Simulation summary

Fe4ScSi2(001) in P4_2/mnm, 3.7-Å-thick slab / HSE06 (remark: doubtful) / vacuum work function: 4.66 eV
La8AgSn2 in C2/m / TM (remark: doubtful: it includes the strain energy of another functional's geometry) / E_form: -0.39 eV/atom